Computed values

According to HSE06+D3, C6H5BrN2 (P-1) (remark: doubtful) has a hole mass (harmonic mean over directions) of 4.742 m_e.
At the GAM level, AlGaO3 (P2/m) (remark: doubtful) shows a hole mass (harmonic mean over directions) of 2.539 m_e.
At the TASK level, GaInTe2 (P3m1) shows a hole mass (harmonic mean over directions) of 0.299 m_e.
According to DFT (PBEsol), Ag3AsS4 (Pmn21) (under +2.25% shear between [100] and [010]) (remark: doubtful: the gap is so narrow that the bands may be inverted) has a hole mass (harmonic mean over directions) of 0.201 m_e.
According to r2SCAN+rVV10, Te2W (P-6m2) (biaxial ε_∥ = -1.5%, (0001) plane) (remark: doubtful: two programs disagree under rev-vdW-DF2) has a hole mass (harmonic mean over directions) of 0.623 m_e.
According to r2SCAN+D3(BJ), S (C2/c) (external pressure of 4 GPa) has a hole mass (harmonic mean over directions) of 1.322 m_e.
According to rVV10, C3F3BrN2S3 (P21/m) (on the lattice of C3H3BrN2S3) (remark: doubtful) has a hole mass (harmonic mean over directions) of 1.840 m_e.
At the TASK level, Cd2Cs4Mg2PSb3 (Fmm2) (external pressure of 1.5 GPa) shows a hole mass (harmonic mean over directions) of 0.498 m_e.